orthorhombic Na3O6Pr2Y in No. 70; PBEsol with ACBN0's U's (remark: 4f levels left out); average ACBN0 Hubbard U on the p orbitals of the most electronegative anion: 8.3 eV
orthorhombic Ca2Ga2LaO8Y in No. 26; r2SCAN; net spin moment: 0.00 μB/atom
CuAl5O8 in F-43m, interstitial H; r2SCAN, against HSE06's band edges; donor transition level below the conduction band minimum: 1.62 eV; acceptor ionization energy: 2.03 eV; ionisation energy of the defect's deepest level with respect to the closer band edge: 1.11 eV; formation energy of H_i⁺ at the VBM: 1.16 eV
orthorhombic AsNdSe in No. 62; r2SCAN+rVV10; cell volume per atom: 24.1 Å3/atom
Sc2ON in P4/mmm; r2SCAN; cell volume per atom: 11.1 Å3/atom
cubic CuNiS8Sc4 in No. 216; r2SCAN; shear modulus: 25 GPa; E: 67 GPa
triclinic NH4C4H4(CH2O2N) in No. 2; r2SCAN+rVV10; cell volume per atom: 8.3 Å3/atom
BaTa2O6 in P63/mcm; r2SCAN; net spin moment: 0.00 μB/atom
orthorhombic CaO7Te2 in No. 74; r2SCAN; shear modulus: 80 GPa; E: 192 GPa
monoclinic copper metasilicate (CuSiO3) in No. 10; r2SCAN+U; shear modulus: 25 GPa; E: 63 GPa
InGaSbAs in P3m1; HSE06; theoretical bandgap: 0.45 eV
hexagonal As4KRh6 in No. 187; LDA; incompressibility: 195 GPa
Nb2IrTe4 in C2/m; r2SCAN; formation energy per atom: -0.37 eV per atom
monoclinic O24Sm2Sr21 in No. 10, elements: metals; r2SCAN; ΔE for the lowest-energy site swap of two unlike atoms: 0.10 eV
trigonal Mg11(CN2)9(OH)2Cl2 (0001) in No. 164; r2SCAN+rVV10; ionization potential (semilocal DFT): 2.87 eV; CBM depth below vacuum (semi-local functional): 0.74 eV
triclinic Ge8Pt7Sc16 in No. 1; r2SCAN; incompressibility: 94 GPa
rhombohedral CsNb3O6 in No. 148; HSE06; theoretical direct gap Eg^dir: 0.91 eV
tetragonal Mn4Sb4W in No. 87; r2SCAN; formation energy per atom: -0.03 eV per atom
hexagonal Ni3SiZr2 in No. 194; r2SCAN; shear modulus: 91 GPa; E: 233 GPa
cubic La6N2SnZn (110) in No. 225; r2SCAN; WF: 2.18 eV
triclinic LuMoS24Sc22Se24 in No. 1; HSE06; theoretical bandgap: 1.80 eV
CaBAsO5 in C2/c, (001) surface; r2SCAN; specific surface energy: 0.60 J/m²
Dy4O5S in P-3m1; r2SCAN; density ρ: 8.53 g/cm^3; energy relative to the most stable decomposition products: 30 meV atom⁻¹
trigonal Cu14Ga7In6IrO28 (10-10) in No. 147; r2SCAN; IP: 4.52 eV